1. D024 Pt3Ti, cadmium at the platinum position (site 1 of 2), 1 out of 24: r2SCAN+SOC ΔE_sub 1.24 eV
2. BiCuMg14 (P-6m2, hexagonal), lithium at the magnesium position (next to 12 Mg), 1 out of 28: vdW-DF3-opt1 (remark: doubtful: it includes the strain energy of another functional's geometry) ΔE_sub -0.21 eV